Computed values

Within ωB97M-V//ωB97X-D3(BJ), gaseous Rh(allyl)(CO)3 (name: (allyl)tricarbonylrhodium) (remark: not checked against measurements) is found to have a vertical ionization potential of 7.93 eV, an IP_ad of 7.28 eV, an adiabatic electron affinity including structural rearrangement of the anion of 0.54 eV and a vertical detachment energy (VDE) of the structurally rearranged anion of 1.57 eV.
Si on Co's site in fluorite-type CoSi2 (space group Fm-3m) was studied in r²SCAN (remark: not checked against measurements), where its elastic dipole P, with P_ij = P δ_ij (positive for expansion of the host) equals 9.0 eV.
The band of the symmetric C-H stretch of CH3 bonded to N (2 modes per cell) at the reacting site after the step O-H* + O-Hf(C5H5)(NMe2)2* → (O)2Hf(C5H5)(NMe2)* + HNMe2 (earlier: HfCp(NMe2)3 binds at O-H and loses NMe2 as HNMe2) on amorphous SiO2 with 4.1 OH per nm² (1.5 nm² cell) was studied in r2SCAN+rVV10 (remark: such values missed their lab check in r2SCAN+rVV10; one small patch, and a learned potential made the glass; the product may have lower forms), where its mean harmonic wavenumber weighted by IR intensity equals 2953 1/cm, its Morse-estimated fundamental ν_01 equals 2820 1/cm and its ω_harm (D in place of H) equals 2122 1/cm.
Within r2SCAN+rVV10, a freestanding (100)-oriented rutile GeO₂ (P42/mnm) film 6 cation layers thick (bare) (remark: not checked against measurements) is found to have a γ_surf (mean of both faces) of 1.48 J/m^2, an energy above the bulk P42/mnm rutile phase of 388.5 meV per cation and a size of the vacuum-level shift from one face to the other of 0.00 eV.
the wurtzite polymorph of Al₀.₆₇Sc₀.₃₃N with As substituting for 2.08 of every 100 anions (stress-free, one quasi-random Al32Sc16N47As cell) was studied in LDA, where its open-circuit longitudinal sound velocity along the c axis equals 8.53 km/s.
The reaction Ru(chd)(CO)3 → RuC9H8O3(NH2)* (in which the surface's Si-N bond parts, with what it took from the surface in brackets; Ru(chd)(CO)3 = tricarbonyl(1,3-cyclohexadiene)ruthenium) at a full inhibitor layer of acetylacetone (enol) (bound by Hacac + NH2* → C5H7O2* + NH3; 3.4 per nm²), less one molecule per cell, on a-Si₃N₄ with 4.3 NH₂/nm² and 4.3 NH/nm² (1.16 nm² cell) was studied in rev-vdW-DF2//r2SCAN+rVV10 (remark: not checked against measurements; a lower path may exist; its edge-sharing tetrahedra may be unusually reactive; one patch of a glass that a learned potential made; the slab has a lower form), where its energy of the transition state with respect to the separated reactants equals 1.08 eV, its activation barrier from the adsorbed state equals 1.76 eV and its change in transition-state energy due to the inhibitor (inhibited − uninhibited, most favorable site on each) equals 0.14 eV.
Within r²SCAN, the N_O–F_O pair in wurtzite ZnO (space group P6₃mc) (charge 0) (remark: such values missed their lab check, which had only other elements) is found to have an initial-state Zn 2p core-level binding energy shift relative to the pristine crystal for an atom 1.3 Å from the defect center of 0.29 eV, an initial-state Zn 2p core-level binding energy shift relative to the pristine crystal for an atom 2.2 Å from the defect center of 0.47 eV, an initial-state chemical shift of the Zn 2p binding energy with respect to the defect-free host, averaged over 2 atoms located 2.6 Å from the center of the defect of -0.29 eV, an initial-state chemical shift of the Zn 2p binding energy with respect to the defect-free host, averaged over 2 atoms located 3.3 Å from the center of the defect of 0.55 eV, an initial-state Zn 2p core-level binding energy shift relative to the pristine crystal for an atom 3.4 Å from the defect center of -0.22 eV and an initial-state Zn 2p core-level binding energy shift relative to the pristine crystal for an atom 4.5 Å from the defect center of 0.10 eV.
Within r²SCAN, interstitial Cl in B-Ta2O5 (space group C2/c) is found to have a d_NN(Cl–O) at q = +1 of 1.80 Å and a d_NN(Cl–O) at q = -1 of 2.46 Å.
The Bᵢ defect in Co (space group Fm3̄m) (ferromagnetic, most stable site, B next to 6 Co) was studied in RPBE, where its lowest of the three local vibrational mode energies of B (host atoms fixed) equals 77 meV, its intermediate ħω of the three localized B modes in a rigid host lattice equals 77 meV and its highest vibrational mode energy ħω of B (host atoms fixed) equals 77 meV.
Within RPBE//rev-vdW-DF2, C₂H₅ on Ru(101̄1) (0.93 nm² cell) is found to have a mean reaction energy per adsorbate for forming the adlayer from CH₄(g) and H₂(g), at 1.1 nm⁻² of 1.43 eV, a mean reaction energy per adsorbate for forming the adlayer from CH₄(g) and H₂(g), at 2.2 nm⁻² of 1.52 eV, a mean reaction energy per adsorbate for forming the adlayer from CH₄(g) and H₂(g), at 3.2 nm⁻² of 1.52 eV, a mean reaction energy per adsorbate for forming the adlayer from CH₄(g) and H₂(g), at 4.3 nm⁻² of 1.62 eV, a mean reaction energy per adsorbate for forming the adlayer from CH₄(g) and H₂(g), at 5.4 nm⁻² of 1.79 eV and a mean reaction energy per adsorbate for forming the adlayer from CH₄(g) and H₂(g), at 6.5 nm⁻² of 1.97 eV.
The reaction Cl* + H* → HCl(g) (recombinative desorption) at neighbouring atoms of two dimers in one row (Ge-Cl and Ge-H) on otherwise clean Ge(001)-2×1, strained by −3.0% in its plane (2.41 nm² cell) was studied in HSE06-D3(BJ)//r2SCAN+rVV10 (remark: not checked against measurements; a state with two lone dangling bonds may have a lower, spin-polarized form), where its energy change of reaction, final state = separated products equals 1.67 eV, its energy change of reaction up to the adsorbed products equals 1.25 eV and its desorption energy of the gaseous product equals 0.42 eV.
Acetylacetone (enol) adsorbed on pristine Mo(110) (1.12 nm² cell, gas at 10 Pa) was studied in transition-state theory on rev-vdW-DF2//r2SCAN+rVV10 (remark: this method missed its lab check on desorption), where its log10 of the equilibrium fractional coverage by the intact molecule at 250 °C, ignoring reactions equals 0.0.
the gas-phase protolysis MoF6 + CH3OH → Mo(CH3O)F5 + HF was studied in PBE0-D3(BJ)//ωB97X-D3(BJ) (remark: the same calculation in ωB97M-V missed its lab check on activation energies), where its activation enthalpy ΔH‡ at 298 K for the singlet pathway from isolated reactants equals 39.5 kJ mol⁻¹.
cyclo-C(CHCH)CHCHCHCH_ads at the Ir(111) surface was studied in rev-vdW-DF2, where its net charge of the adsorbed species by Bader analysis equals -0.34 e, its ΔΦ_ads at an area of 1.03 nm² per adsorbate equals -1.29 eV and its largest harmonic frequency of the adsorbed species equals 3102 1/cm.
Within PBEsol ΔSCF on r2SCAN+rVV10 geometries, an O atom (in CH4O2S, which has no bond to the surface; bonded to H and S; donating an H bond to O) of reacted MeSO3H (split into CH4O2S (with no bond to the surface) and O (on Si)) on OH- and H-passivated Si(100)-2×1 (one of each per dimer, OH lining one side of the row and H the other) (coverage 0.85 per nm²) (remark: not checked against measurements; other products may be lower) is found to have a core-level O 1s binding-energy shift (relative to O bonded to H and S in gaseous MeSO3H) of -3.16 eV.
an adatom of Ag on free-standing monolayer 1T-SnS2 was studied in HSE06 (remark: such sites, shapes and spins missed their lab check), where its total spin moment, charge state +1 equals 0.0 μ_B, its minimum Ag–S distance for defect charge +1 equals 2.60 Å, its Ag atom height h relative to the outer atomic plane of the sheet at charge +1 equals 1.57 Å, its Bader charge on Ag (q = +1) equals 0.58 e, its total spin moment, charge state 0 equals 1 μ_B and its minimum Ag–S distance for defect charge 0 equals 2.58 Å.
An O atom (bonded to 3 In; to 3 In and 1 Ga without the defect; 2.98 Å from the defect) at an O vacancy holding two H (charge +2; as one H on metal and a hydroxyl; the missing O was bonded to 1 In and 2 Ga; nearest metals Ga at 1.8 Å, In at 2.1 Å, Ga at 2.2 Å, In at 3.3 Å and Ga at 3.6 Å) in amorphous In-Ga-O with In:Ga = 1:2 was studied in r²SCAN (remark: not checked against measurements; a learned potential made the glass; the structure isn't a minimum in HSE06; without the cell's charged background, about 0.2 eV higher per unit of positive charge; with the core hole its sign may differ), where its ΔE_B(O 1s, initial state) with respect to the pristine-film O average equals -0.14 eV and its initial-state O 1s core-level shift (CLS) from the same atom's binding energy in the pristine structure equals -0.32 eV.
Within PBE0-D3(BJ)//ωB97X-D3(BJ), the gas-phase dissociative ionization e⁻ + GeMe2(OH)2 → GeMe(OH)2⁺ + CH3 + 2 e⁻ (remark: not checked against measurements) is found to have a minimum energy thermochemically required for the reaction at 0 K of 10.26 eV.
Within r²SCAN, regular Al-O bond near the a-Al₂O₃/a-SiO₂ interface (0.6 Å into the amorphous Al2O3 from interface 1, total charge 0, reaction: Al-O + H2 → Al-H + H-O) (remark: one path at one site in one model; not checked against measurements) is found to have an E_IS relative to neutral site + H₂(g) of 0.18 eV, a ΔE_TS vs. neutral site + H₂(g) of 2.20 eV and a final-state energy relative to the isolated neutral site and gas-phase H₂ of 1.52 eV.
Within r²SCAN, β-WB (remark: not checked against measurements) is found to have a Sharvin conductance per unit area through the (001) plane of 1.23 ×10¹⁵ S/m², a Sharvin conductance per unit area through the (100) plane of 0.924 ×10¹⁵ S/m², a Sharvin conductance per unit area through the (010) plane of 0.982 ×10¹⁵ S/m², a Sharvin conductance per unit area through the (110) plane of 0.944 ×10¹⁵ S/m², a Sharvin conductance per unit area through the (101) plane of 1.06 ×10¹⁵ S/m² and a Sharvin conductance per unit area through the (011) plane of 1.19 ×10¹⁵ S/m².
Off-center N on Mo's site in Mo5Si3 (space group I4/mcm) (the 16k Mo site) was studied in RPBE (remark: not checked against measurements), where its defect formation energy relative to the lowest-energy N site at the Mo-rich limit where a native defect becomes spontaneous equals 1.85 eV, its defect formation energy relative to the lowest-energy N site at the Si-rich limit where a native defect becomes spontaneous equals 0.87 eV and its formation energy relative to the most stable N site, at the midpoint of the chemical potential range equals 1.01 eV.
the gas-phase dissociative electron attachment e⁻ + SnMe3(vinyl) → SnMe2(vinyl) + CH3⁻ was studied in CCSD(T)//ωB97X-D3(BJ) (remark: not checked against measurements), where its minimum energy thermochemically required for the reaction at 0 K equals 2.93 eV.
HCl* dissociation into Cl* and H* on O-precovered, Si-terminated tetragonal MoSi₂(112) (14.5 O/nm²) (1.24 nm² cell) was studied in harmonic transition-state theory on rev-vdW-DF2 (remark: this method missed its lab check on clean surfaces' barriers; the layer has a lower arrangement that the search missed; the surface itself rearranges; the layer rearranges into a higher form than its reference, and a lower one may exist; may include a further rebuilding of the surface), where its log10 γ (reaction probability per gas-phase collision with the surface, no blocking by the layer, 300 °C) equals -5.2.
the gas-phase dissociative ionization e⁻ + GaMe2(vinyl) → GaMe(vinyl)⁺ + CH3 + 2 e⁻ was studied in PBE0-D3(BJ)//ωB97X-D3(BJ) (remark: not checked against measurements), where its minimum energy thermochemically required for the reaction at 0 K equals 9.12 eV.
Within rev-vdW-DF2, an adlayer of dmap on Si-terminated NiSi2(111) (1.54 nm² cell, dmap: 1-dimethylamino-2-propoxide) (remark: the surface itself rearranges; a forced packing, past saturation) is found to have a surface work function at 5.2 adsorbates/nm² of 2.99 eV, a Δq_Bader per adsorbate (mean, negative for electron gain) at 5.2 nm⁻² of -0.83 e, a surface work function at 5.9 adsorbates/nm² of 2.23 eV and a Δq_Bader per adsorbate (mean, negative for electron gain) at 5.9 nm⁻² of -0.83 e.
gaseous AlCl (name: aluminium monochloride) was studied in PBE0-D3(BJ)//ωB97X-D3(BJ), where its vertical ionization potential equals 9.23 eV and its IP_ad equals 9.13 eV.
Within PBEsol on r2SCAN geometries, glide on (111) with slip vector 1/6[112̄] in ZnS (space group F4̄3m) (in the glide set, under 2% tensile biaxial strain in the plane) (remark: not checked against measurements) is found to have a γ_us (normal relaxation only) of 727 mJ/m² and a γ-surface energy at the full slip vector, atoms relaxed only perpendicular to the slip plane of 17.1 mJ/m².
the gas-phase reaction In(Me-amd) + H2O → In(OH) + HMe-amd (Me-amd: N,N'-dimethylacetamidinato) was studied in CCSD(T)//PBE0-D3(BJ) (remark: not checked against measurements), where its reaction enthalpy ΔH_r at T = 298 K equals 21.1 kJ mol⁻¹.
perovskite-phase CaTiO₃ with Sc occupying 1 of the Ti sites and F occupying 1 of the O sites in 8 formula units (lowest arrangement found, stress-free, space group P1, pseudocubic axes a ≤ b ≤ c) was studied in r2SCAN+rVV10 (remark: not checked against measurements; functionals disagree on how polar it is; includes local shifts around the defects), where its mean Ti polar displacement ⟨u_a⟩ equals 0.023 Å, its mean Ti polar displacement along the b axis equals 0.022 Å and its mean Ti polar displacement along the c axis equals 0.020 Å.
Within LC-ωPBE-D3(BJ)/SMD//B3LYP-D4, the aqueous reaction CH3C(O)OOH + GeF(GeH3)3 → CH3COOH + GeF(GeH3)2(OGeH3) (undissociated molecules at 1 mol/L in pure water, no explicit solvent) (remark: checked against only a few measurements) is found to have a reaction Gibbs energy Δ_rG at 25 °C of -368.1 kJ mol⁻¹.
Within PBE0-D3(BJ)/SMD//B3LYP-D4, the aqueous cleavage of the Si-O bond of Si(CH3)3-OSi(OH)3 (a cluster model of a silylated oxide or low-k film) by acetic acid (3 further explicit waters, etchant at 1 mol/L, associative path) (remark: this method missed its lab check; the change with temperature is unreliable) is found to have a base-10 logarithm of the per-bond Eyring rate in s⁻¹ at 80 °C and an etchant concentration of 1 mol L⁻¹ of -6.8.
HBr(ads) on freestanding ML-WS₂ (coverage 0.72 per nm², intact) was studied in r2SCAN+rVV10 (remark: not checked against measurements), where its adsorption energy (negative if bound) equals -0.17 eV.